Computed values

Formula & Case & Theory & Remark & A$_{iso}$(²⁹Si) [MHz] & A$_{dip}$(²⁹Si) (A∥ = A$_{iso}$ + 2A_dip) [MHz] \\
\hline
diamond cubic Si & substitutional Sb next to substitutional Pt, charge 0, spin 1/2, about Cs symmetry, nucleus: Si with 1 Pt at 2.33 Å and 3 Si at 2.33 to 2.36 Å, 2.33 Å from the atom with the most spin & r2SCAN on HSE06 geometries & the isotropic part lacks core polarization & -113 & -23.7 \\
4H-SiC & Cl substituting for C next to B substituting for C, 4H polytype, charge -1, spin 1/2, on the hexagonal site of C and the quasi-cubic site of C, about C1 symmetry, nucleus: Si with 4 C at 1.89 to 1.90 Å and 1 Si at 2.65 Å, 2.65 Å from the atom with the most spin & DD-PBE0 on HSE06 geometries & the isotropic part lacks core polarization & -23.9 & -1.19 \\